First-principles data

crystal	system	theory	remark	barrier to hop into a neighbouring Hf vacancy [eV]
Ir at an Hf site in a-Hf41Si11N48	mean over sites	RPBE on r2SCAN geometries	not checked against measurements; a learned potential made the glass; some hops don't start from their lowest state; sites were chosen for an easy hop of the host's atom	0.99